First-principles data

When MgCd2Zn3Se6 (P31m) (+1.2% strain applied along the [1-100] axis) is calculated with PBEsol, the m_e* is 0.10 m_0.
We ran PBEsol on Ba2ZnO3 (C2/c) and found that its m_e* is 0.36 m_0.
When MgZnO2 (P3m1) ((0001) in-plane biaxial strain of +3%, no out-of-plane cell relaxation) is calculated with mBJ, the m_e* is 0.43 m_0.
We ran r2SCAN on HgZn2S3 (P3m1) and found that its m_e* is 0.15 m_0.
We ran mBJ on Sc2Al3B3N8 (Pm) and found that its m_e* is 1.72 m_0.
We ran PBE on Ti5SiN8 (F-43m) (+1% (001) biaxial strain) and found that its m_e* is 0.26 m_0.
We ran PBEsol on Mg3Zn3W2N8 (Pm) and found that its m_e* is 0.99 m_0.
When Ge2SSe (Pmn2_1) (-1.5% (010) biaxial strain) is calculated with GLLB-SC, the m_e* is 0.31 m_0.
When GaAl3B2As6 (Cm) (-1% (001) biaxial strain) is calculated with revPBE, the m_e* is 0.22 m_0.
We ran PBE on Li2TaNbO6 (C2) (+2% uniaxial strain along [010]) and found that its m_e* is 2.05 m_0.
When BeZn2SSe2 (P3m1) is calculated with r2SCAN, the m_e* is 0.18 m_0.
We ran PBEsol on Sr2TiSnO6 (I4/m) (+0.5% biaxial strain in the (001) plane) and found that its m_e* is 0.62 m_0.
We ran r2SCAN on YAlO3 (P63/mmc) (on the lattice of InAlO3) (remark: doubtful) and found that its m_e* is 0.44 m_0.
When KZnCO3F (P-6m2) is calculated with LDA, the m_e* is 0.40 m_0.
We ran PBE+D4 on CsAgO (I4/mmm) (on the lattice of RbAgO) and found that its m_e* is 0.42 m_0.
When InGaO3 (Cm) (uniaxial ε_[010] = +3%, ε_⊥ = 0) is calculated with PBEsol, the m_e* is 0.17 m_0.
When scandium orthotantalate (ScTaO4) (Pc) is calculated with LDA, the m_e* is 1.24 m_0.
We ran LDA on YScGaN3 (Imm2) (P = 15 GPa) and found that its m_e* is 0.31 m_0.
We ran PBE on TlBr (F-43m) and found that its m_e* is 0.71 m_0. When TlBr (CsCl structure, Pm-3m) is measured, the electron mass is 0.525 m_e (polaron mass, R point).
When 2H-silver gallate is calculated with PBE, the m_e* is 0.30 m_0.
We ran r2SCAN on Sn4S5Se3 (R3m) (-1.5% strain applied along the [1-100] axis) and found that its m_e* is 0.37 m_0.
When Mg2CdHg2Te5 (I-4m2) (+3% (110) biaxial strain) is calculated with LDA, the m_e* is 0.05 m_0.
We ran PBEsol on Ba3ZrPb2O9 (P-3m1) and found that its m_e* is 0.21 m_0.
We ran LAK on InAl4P2As3 (R3m) (+2% uniaxial strain along [0001]) and found that its m_e* is 0.36 m_0.
We ran PBEsol on BaPb2S3 (P-3m1) and found that its m_e* is 0.23 m_0.
We ran PBE on CdMg6Se2Te5 (R3m) and found that its m_e* is 0.17 m_0.
When HfSiC2 (P63mc) is calculated with PW91, the m_e* is 0.33 m_0.
We ran PBEsol on RbLiMgF4 (P4/mmm) (P = 4 GPa) and found that its m_e* is 0.56 m_0.
When LaLuAl2O6 (P4/mmm) is calculated with RPBE, the m_e* is 0.57 m_0.
We ran mBJ on Au2BiInO4 (P-3m1) and found that its m_e* is 0.62 m_0.
We ran PBE+SOC on a nanosheet of CdZnF4 (uniaxial strain of +3.6% parallel to the shortest primitive vector) and found that its m_e* is 0.55 m_0.
We ran r2SCAN on In3Al2As5 (R3m) and found that its m_e* is 0.06 m_0.